Computed values

Task: estimate the OFR2 result for Nb4WMo3 (P4/mmm).
Answer: D(E) averaged from about 0.4 eV below to about 0.4 eV above EF 0.720 states/eV per atom

Q: What does B1WC give for KGeBiI6 (P312)?
A: The theoretical Eg is 3.13 eV.

Q: What does rev-vdW-DF2 give for SnPt2S3Se3 (P3m1)?
A: The V/N is 21.2 Å3/atom.

Q: What does HSE06 give for Pb3Si6C (Imm2)?
A: The theoretical Eg is 0.00 eV.

Q: What does PET-OMat-S (machine-learned potential) give for Cu2InBSe4 (Aem2)?
A: The polycrystalline transverse sound velocity is 2.171 km s⁻¹ and the Debye temperature ΘD from the average sound velocity is 261.5 K.

Q: What does HSE06 give for a 2D sheet of W2S3Te?
A: The theoretical Eg is 2.14 eV.

Q: What does PBEsol give for BaBi2PdO5 (P4/mbm)?
A: The median of the optical transition energies is 4.309 eV.

Task: estimate the LDA result for Cd3STe2 (Imm2).
Answer: V/N 29.8 Å3/atom

Task: estimate the LDA result for Hf2SnS5Se (P3m1) (+3% isotropic strain within the (0001) plane).
Answer: theoretical direct gap Eg,dir 1.240 eV

Q: What does HSE06 give for Hf8Ir4As3P (Cm) (remark: doubtful: it includes the strain energy of another functional's geometry)?
A: The ΔEf is -1.12 eV atom⁻¹.

Q: What does MS0 give for SrAg2Sn3 (P6/mmm)?
A: The V/N is 25.8 Å3/atom.

Task: estimate the rVV10 result for CCl3F3Si (C2/m) (uniaxial strain ∥ [100]: +0.8%).
Answer: theoretical direct gap Eg,dir 5.772 eV

Task: estimate the WC result for YPd2P2 (P4/nmm) (remark: doubtful: it includes the strain energy of another functional's geometry).
Answer: ΔEf -0.96 eV atom⁻¹

Q: What does r²SCAN give for Hg2Cd3Te5 (R3m) (ε_biax = +2% in the (11-20) plane, all other strains zero)?
A: The E(ε) − E(0) is 7.192 meV per atom and the average in-plane stress (tensile positive) is 1.677 GPa.

Task: estimate the SevenNet-l3i5 (machine-learned potential) result for NbSi3C4 (R3m).
Answer: elastic stiffness coefficient c44 55.35 GPa, ν (Hill average) 0.297, longitudinal wave velocity of the polycrystalline aggregate 8.637 km s⁻¹, polycrystalline transverse sound velocity 4.639 km s⁻¹ and Debye temperature ΘD from the average sound velocity 684.5 K

Q: What does HSE06 give for YbAsO4 (I41/amd) (+3% uniaxial strain along [001], other dimensions held)?
A: The nearest-neighbor distance averaged over all atoms is 1.791 Å, the distance from ytterbium to the closest atom in its first coordination shell is 2.257 Å and the d_max from Yb to its first coordination shell is 2.434 Å.

Q: What does HSE03 give for C5H5NO3S (P21/c) (at p = 1.5 GPa)?
A: The theoretical direct gap Eg,dir is 4.051 eV.

Q: What does rev-vdW-DF2 give for Nb2ZrSeTe5 (P3m1) (-2.4% isotropic strain within the (0001) plane)?
A: The V/N is 26.0 Å3/atom.

Task: estimate the PBEsol result for IrRhZnAl (P4222).
Answer: V/N 13.2 Å3/atom

Q: What does r2SCAN+rVV10 give for SiMnSe4 (C2/m) (-1% isotropic strain within the (100) plane)?
A: The D(E) averaged from about 0.2 eV below to about 0.2 eV above EF is 0.119 states/eV per atom, the spin polarisation of the electronic states near the Fermi level is 15.34 %, the maximum local spin moment is 3.212 μB, the E(ε) − E(0) is 1.885 meV per atom and the average in-plane stress (tensile positive) is -1.532 GPa.

Task: estimate the PBEsol result for NiSeO3 (Pnma) (-1.5% biaxial strain in the (001) plane) (remark: not the ground state).
Answer: net spin moment 0.40 μB/atom

Q: What does WC give for Ca2MnBiO6 (C2/m)?
A: The net spin moment is 0.29 μB/atom.

Q: What does MACE-MPA-0 (machine-learned potential) give for Mn2CoGe (P4/mmm)?
A: The lowest optical-branch frequency at the BZ center (negative for an imaginary mode) is 143.8 1/cm.

Task: estimate the PBEsol result for NiBiF5 (C2/c) (spins parallel).
Answer: net spin moment 0.29 μB/atom

Task: estimate the PET-OMAD-S (machine-learned potential) result for Sr2Ag2PSb (P-6m2) (+1.5% biaxial strain in the (10-10) plane).
Answer: V/N 25.7 Å3/atom

Q: What does r2SCAN+D3(BJ) give for 4Hc-TaSe2 (P63mc) (+1% biaxial strain in the (0001) plane)?
A: The D(E) averaged from about 0.4 eV below to about 0.4 eV above EF is 0.647 states/eV per atom, the E(ε) − E(0) is 3.035 meV per atom and the average in-plane stress (tensile positive) is 2.170 GPa.

Task: estimate the PBEsol result for sodium bismuth sulfide (NaBiS2) (R3m).
Answer: average electron effective mass 0.22 mₑ

Task: estimate the HSE06 result for MgNa2SnS4 (I-4) (remark: doubtful: it relaxed to a cell whose proportions differ from the given one's by over 8%).
Answer: V/N 26.0 Å3/atom

Task: estimate the MACE-MPA-0 (machine-learned potential) result for carbon monoxide (CO) (Fm-3m) (remark: doubtful: it includes the strain energy of another functional's geometry).
Answer: energy relative to the P213 phase 2701 meV per atom

Q: What does HSE12s give for Sc4ZrZn5 (P4/mmm)?
A: The V/N is 19.0 Å3/atom.

Q: What does LDA give for C26H8Br2F14N2O4 (P-1)?
A: The average electron effective mass is 2.06 mₑ.

Task: estimate the r2SCAN+rVV10+SOC result for Sr2In6Si (P-3m1).
Answer: V/N 26.6 Å3/atom